{"formula": "Co4Pt2Cu3Ni3", "sg": "Pmm2", "case": "1/1 SL", "xc": "LDA", "N(E) within ~0.4 eV of E_F [states/eV per atom]": 1.158, "spin polarization near the Fermi level [%]": -58.98, "highest spin moment of any atom [μB]": 1.681}